Computed values

crystal; symmetry; system; method; remark; result
OsLu3; Pnma, orthorhombic; r2SCAN structure, axes c < a < b; r²SCAN + Boltzmann transport with a constant relaxation time; this method missed its lab check on Hall coefficients for a constant mean free path; "ordinary weak-field Hall coefficient at 295 K (negative if electron-like) (field along a) -3.93 ×10⁻¹⁰ m³/C; ordinary weak-field Hall coefficient at 295 K (negative if electron-like) (field along b) -9.98 ×10⁻¹⁰ m³/C; ordinary weak-field Hall coefficient at 295 K (negative if electron-like) (field along c) -5.41 ×10⁻¹⁰ m³/C; ordinary weak-field Hall coefficient at 295 K (negative if electron-like) (averaged over directions) -6.44 ×10⁻¹⁰ m³/C"
Mo(110), with half a layer of O in threefold hollows (2×1); -; "reaction BuSH → SBu* + H* (by S-H scission, on the surface's metal atoms; BuSH = butanethiol), 1.12 nm² cell, gas at 10 Pa"; transition-state theory on rev-vdW-DF2//r²SCAN+rVV10; "this method missed its lab check on sticking probabilities; assumes that the H is carried off; with estimated vibrations"; "log10 of the net rate per site in s⁻¹, ignoring competing reactions (150 °C) 4.4; log10 of the net rate per site in s⁻¹, ignoring competing reactions (250 °C) 4.4; log10 of the net rate per site in s⁻¹, ignoring competing reactions (350 °C) 4.3; log10 of the net rate per site in s⁻¹, ignoring competing reactions (450 °C) 4.3"
diamond cubic Si; -; substitutional Mo dopant, charge 0, spin 1, about Td symmetry, nucleus: Si with 3 Si at 2.35 Å and 1 Mo at 2.45 Å, 2.45 Å from the atom with the most spin, mean of 4 alike; HSE06 hybrid DFT; the isotropic part lacks core polarization; "principal ²⁹Si hyperfine value (smallest in size) 35.0 MHz; principal ²⁹Si hyperfine value (middle in size) 35.0 MHz; principal ²⁹Si hyperfine value (largest in size) 41.3 MHz"
hydrogenated amorphous silicon nitride (SiN:H) with 20% H (modelled as Si44N62H26); -; reaction Si-N + H2O → Si-OH + H-N of one molecule with one Si-N bond, at one 1.76 Å bond picked as typical, with the attacked Si bonded to 4 N, and the leaving N to 3 Si at angles of 120° and 122° to the bond; PBE0-D3(BJ) on r²SCAN+rVV10 geometries; "the same calculation in r2SCAN+rVV10 missed its lab check on reaction energies; the glass is a bond-switching model; other bonds change too; the attacked bond doesn't fully break"; reaction energy (from the free gas and the empty glass, negative if favourable) 1.28 eV
aqueous-phase hydrolysis of the Si-N linkage by water in the Si(OH)3-N(CH3)2 cluster representing SiCN; -; 3 further explicit waters, in pure water, associative path; r²SCAN-D4/SMD//B3LYP-D4; "this method missed its lab check; ωB97M-V's Si-N barriers are far below those from measured etch rates"; "Gibbs energy barrier at 25 °C (largest rise from the reactants or any minimum reached first) 46.5 kJ/mol; log10 of the Eyring rate per bond in s⁻¹ (25 °C, in pure water) 4.6"
amorphous SiO2 with 4.1 OH per nm²; -; "bis(ethylcyclopentadienyl)ruthenium adsorbed on a full inhibitor layer of (diethylamino)trimethylsilane (bound by SiMe3(NEt2) + H* → SiC3H9* + C4H11N; 2.8 per nm²), 1.45 nm² cell"; HSE06-D3(BJ)//r²SCAN+rVV10; "not checked against measurements; one patch of a glass that a learned potential made; the slab has a lower form"; molecular adsorption energy (negative if bound) -0.65 eV
dissociative ionization of gas-phase Se(SiH3)Cl by electron impact to give Se(SiH3)⁺ + Cl + 2e⁻; -; -; PBE0-D3(BJ)//ωB97X-D3(BJ); not checked against measurements; thermochemical threshold energy at 0 K 11.65 eV
solid Al(C9H21Si2)3 (C9H21Si2 has SMILES C[Si](C)(C)C=C[CH-][Si](C)(C)C); -; molecular crystal, space group P-1, 2 formula units per primitive cell; r²SCAN-D4//rev-vdW-DF2; the same calculation in rev-vdW-DF2 missed its lab check on differences between like compounds; "static sublimation energy (no vibrations) 142.1 kJ/mol; sublimation enthalpy at 298 K (estimated as the static energy minus 2RT) 137.2 kJ/mol; D4 dispersion part of the static sublimation energy 114.4 kJ/mol"
antiparallel bilayer ZrSe2 halfway between the AbC AcB and AbC BaC stackings; -; sites lettered from the bottom, anions in capitals, in an applied vertical field D/ε0, positive upward, atoms held fixed; DFT-LDA; "not checked against measurements; rough where the gap nearly closes"; "energy relative to AbC AcB stacking at -2 V/nm 10.39 meV per unit cell; energy relative to AbC AcB stacking at -1 V/nm 11.15 meV per unit cell; energy relative to AbC AcB stacking at -0.4 V/nm 11.65 meV per unit cell; energy relative to AbC AcB stacking at 0 V/nm 11.97 meV per unit cell; energy relative to AbC AcB stacking at 0.4 V/nm 12.29 meV per unit cell; energy relative to AbC AcB stacking at 1 V/nm 12.74 meV per unit cell"
elementary step CHNH2* → CNH2* + H* at the Al/Ir-terminated (110) surface of IrAl; -; -; rev-vdW-DF2; this method missed its lab check; activation barrier from the adsorbed reactant 0.92 eV
SiMeCl3 adsorbed on bare NiAl(110); -; coverage 1.08 per nm², intact; r²SCAN+rVV10 in VASP; "this method missed its lab check; at best metastable, as a reacted form is lower in r2SCAN+rVV10"; adsorption energy (negative if bound) -0.41 eV
gaseous SF3Br⁻; -; doublet, anion of: bromotrifluorosulfur; ωB97X-D3(BJ); -; Hirshfeld spin population on the Br atom 0.40
a shorted capacitor of tetragonal (P4mm) PbTiO3 (001) between TiN(001) electrodes; -; 17 cation planes thick, ending in PbO, rock-salt TiN strained to fit the film, abrupt single-domain model, planes counted from the interface that the polarization points away from; r²SCAN+rVV10; "not checked against measurements; the electrode is strained by up to 8.1%"; "out-of-plane polar cation-anion offset in cation plane 1 0.63 Å; out-of-plane polar cation-anion offset in cation plane 2 0.39 Å; out-of-plane polar cation-anion offset in cation plane 3 0.53 Å; out-of-plane polar cation-anion offset in cation plane 4 0.36 Å; out-of-plane polar cation-anion offset in cation plane 5 0.49 Å; out-of-plane polar cation-anion offset in cation plane 6 0.35 Å"
isolated Hf atom on free-standing monolayer 1H-MoS2 with one ring bounded by three vacant S columns; -; -; rev-vdW-DF2 on r²SCAN+rVV10 geometries; "not checked against measurements; assumes that the spin changes freely; leaving the opening costs more"; barrier to pass through the sheet from where it lands 2.62 eV
amorphous indium gallium zinc oxide with an atomic ratio of In:Ga:Zn = 1:3:2; -; "O atom (bonded to 2 Ga and 1 Zn; 3.61 Å from the defect) at interstitial H (charge -1; as H on metal; nearest metals Ga at 1.5 Å, Zn at 2.6 Å, Ga at 3.0 Å, Ga at 3.0 Å and Ga at 3.1 Å)"; LAK on r²SCAN geometries; "such values missed their lab check; a learned potential made the glass; usually not the lowest form at this charge"; quadrupole coupling C_Q of ¹⁷O 4.52 MHz
oxidative addition reaction Ru(C6H6) + Si2H6 → Ru(C6H6)(SiH3)2 in the gas phase; -; -; ωB97X-D3(BJ); "a species has a lower, rearranged form; the bond is only partly broken in the product; a species is a high-lying triplet, not what would really form"; "Si-Si distance (broken bond, in the product) 2.78 Å; Si-Si Mayer bond order (broken bond, in the product) 0.34; Ru-Si distance (shorter new bond in the product) 2.37 Å; Ru-Si Mayer bond order (shorter new bond in the product) 0.82; Ru-Si distance (longer new bond in the product) 2.39 Å; Ru-Si Mayer bond order (longer new bond in the product) 0.81"
hydroxylated α-Al2O3(0001) surface with 15.3 bridging OH groups per nm²; -; "C atom (in C10H14IrO4; bonded to H and 2 C; C-C 1.40 Å) of the adsorbed product of the step O-H* + Ir(acac)3 → O-Ir(acac)2* + Hacac, coverage 0.73 per nm²"; r²SCAN ΔSCF on r²SCAN+rVV10 geometries; "its lab check passed, but had no case like this; the product may have lower forms"; core-level C 1s binding energy (from the vacuum level of the adsorbate-free surface, calibrated to one measured line) 288.59 eV
monoclinic HfO2; -; Mn incorporated on the Hf sublattice, charge +1, spin 2, about C1 symmetry; r²SCAN on HSE06 geometries; the ground state is unsure; "net spin on all the Hf atoms 0.00 electrons; net spin on all the Mn atoms 2.89 electrons; net spin on all the O atoms 1.11 electrons"
gaseous CrF; -; name: chromium monofluoride; ωB97M-V//ωB97X-D3(BJ); not checked against measurements; "vertical ionization energy 8.07 eV; adiabatic ionization energy 7.99 eV; vertical electron affinity 0.89 eV; adiabatic electron affinity 0.91 eV; anion vertical detachment energy 0.94 eV"
a Ge dangling bond (backed by two Ge and one O) with added Cl near the interface of HfO2 on Ge(001); -; 0.3 Å into the Ge from interface 2, the lower (001) face of Ge against HfO2; r2SCAN meta-GGA; "one site in one model; the site was built around H, so may be tight; a lower structure may be missing; not checked against measurements"; "binding energy (positive if bound) relative to a free Cl atom (charge 0 before and after) 2.39 eV; binding energy (positive if bound) relative to a free Cl atom (Fermi level at the VBM of Ge) 2.24 eV; binding energy (positive if bound) relative to a free Cl atom (Fermi level at mid-gap of Ge) 2.11 eV; binding energy (positive if bound) relative to a free Cl atom (Fermi level at the CBM of Ge) 1.98 eV"
HfO2/SiO2 on strained Si0.75Ge0.25(001) with the in-plane lattice constant of Si; -; "Ge atom (bonded to 2 Si at 2.36 to 2.38 Å, 1 Ge at 2.44 Å and 1 Sb at 2.63 Å; bonded to the added Sb; 1.8 Å into the Si0.75Ge0.25 from the Si0.75Ge0.25/SiO2 interface at the channel's lower face) at a Si dangling bond (backed by two Ge and one O) with Sb in place of the Si (charge 0; at the Si0.75Ge0.25/SiO2 interface at the channel's lower face) in a stack"; r²SCAN ΔSCF on HSE06 geometries; "atoms' shifts narrowly missed their lab check; one small model of the interface; the alloy is an ordered stand-in"; core-level Ge 2p binding-energy shift (relative to the mean line inside the Si0.75Ge0.25 without the defect) -0.02 eV
gas-phase reaction Si2Cl6 → SiCl2SiCl3 + Cl; -; -; a collision-limit estimate on PBE0-D3(BJ) with Lindemann falloff; not checked against measurements; log10 of an upper bound on the rate constant in s⁻¹ (300 °C, in 100 Pa of N2) -21.7
WC-type TaN; -; vacancy-assisted diffusion of substitutional Ga on Ta sites, path: the lowest for long-range travel within one plane; r2SCAN meta-GGA; "a rival form or path lies close; not checked against measurements"; "lowest principal value of the saddle's elastic dipole less the ground state's orientation average (positive if it expands the crystal) 3.9 eV; middle principal value of the saddle's elastic dipole less the ground state's orientation average (positive if it expands the crystal) 10.6 eV; highest principal value of the saddle's elastic dipole less the ground state's orientation average (positive if it expands the crystal) 13.5 eV"
amorphous ternary oxide containing indium and zinc in a mole ratio of 1 to 2; -; "In atom (neighbours O at 2.10, 2.16, 2.16, 2.22, 2.30 and 2.56 Å; nearest metal Zn at 3.06 Å; 4.36 Å from the defect) at interstitial H (charge 0; as H on metal; nearest metals Zn at 1.7 Å, In at 2.4 Å, Zn at 2.8 Å, In at 2.9 Å and Zn at 3.1 Å)"; HSE06 on r²SCAN geometries; "a learned potential made the glass; the structure isn't a minimum in HSE06; this form is never the stable one in HSE06"; "net s spin on the atom (in its PAW sphere) -0.003 electrons; net p spin on the atom (in its PAW sphere) 0.000 electrons; net d spin on the atom (in its PAW sphere) 0.001 electrons"